Simulation summary

Formula  Case  Theory  Closest O(ads)–Ir(surf) contact [Å]  d_max(O-C) within the adsorbate [Å]  Carbon–hydrogen bond length in the adsorbate [Å]  Oxygen–hydrogen bond length in the adsorbate [Å]
HCOOH(ads) on Ir(211) with an initial EtCp coverage of 1.6 per nm²  A = 1.82 nm²  rev-vdW-DF2  2.15  1.30  1.10  1.03